formula, space group, functional, remark, result
YSiS, P31m, "r2SCAN, for the best-conducting or the mean polarisation", above a zero of ε1 at 1.25 eV that is too damped to count, energy of the lowest plasmon for the best-conducting or the mean polarisation 17.51 eV
Fe2H13Mn5, #2, r²SCAN, -, bulk modulus 71 GPa
SbTeTm, #129, r2SCAN+rVV10, -, volume 26.9 Å³/atom
ordered Mg0.5Zn0.5Br2, #14, r²SCAN, -, net moment 0.00 μB/atom